DFT results

Within HSE12s, a neutral Al vacancy (site 1 of 3) in Ba2Ag3ZnAl4 (space group P-4m2) (30-atom cell) is found to have a density of states within about 0.4 eV of the Fermi energy of 0.527 states/eV per atom. The point defect Zr_Hf in hexagonal Hf2Mo3Si (space group #194) (x_Zr = 25%) was studied in r2SCAN meta-GGA, where its density of states within about 0.4 eV of the Fermi energy equals 0.682 states/eV per atom. orthorhombic Ti2Nb6GaB7 (space group #42) (intermediate defect pair) was studied in r2SCAN meta-GGA, where its density of states within about 0.4 eV of the Fermi energy equals 0.292 states/eV per atom and its pair interaction energy (negative = attractive) equals -0.261 eV. W substituting for Nb in TaNbN (space group P-3m1) (1 in 8) was studied in r2SCAN-L, where its density of states within about 0.4 eV of the Fermi energy equals 0.463 states/eV per atom. Within optB88-vdW, orthorhombic Mg3PdGa (space group #59) is found to have a density of states within about 0.4 eV of the Fermi energy of 0.361 states/eV per atom. Within r2SCAN meta-GGA, the point defect Au_Fe (site 1 of 2) in hexagonal FeNi2 (space group #189) (site fraction 1/9) is found to have a density of states within about 0.4 eV of the Fermi energy of 0.778 states/eV per atom, an electron spin polarization in an energy window around E_F of -64.77 %, a net spin magnetic moment per cell of 35.73 μ_B and a maximum site-projected spin moment of 3.070 μ_B. Within HSE06 hybrid DFT, monoclinic Zr2PtGe2 (space group #12) is found to have a density of states within about 0.4 eV of the Fermi energy of 0.328 states/eV per atom. C substituting for N (site 3 of 3) in WMo4N5 (space group P-6m2) (1 in 20) was studied in optPBE-vdW, where its density of states within about 0.4 eV of the Fermi energy equals 0.559 states/eV per atom. The point defect Ga_Sn^{0} (site 2 of 3) in tetragonal Sr2Mg3GaSn4 (space group #115) (periodic cell with 30 atoms) was studied in DFT-LDA (remark: doubtful), where its density of states within about 0.4 eV of the Fermi energy equals 0.334 states/eV per atom. The point defect Sb_Sn (site 2 of 3) in monoclinic CaPd6Sn6 (space group #12) (site fraction 1/12) was studied in mBEEF, where its density of states within about 0.4 eV of the Fermi energy equals 0.401 states/eV per atom. cubic La6C2BiSb (space group #225) was studied in WC, where its density of states within about 0.4 eV of the Fermi energy equals 0.759 states/eV per atom. Sn substituting for Al in Nb2AlC MAX phase (space group P63/mmc) (5.56% Sn) was studied in r2SCAN meta-GGA, where its density of states within about 0.4 eV of the Fermi energy equals 0.345 states/eV per atom.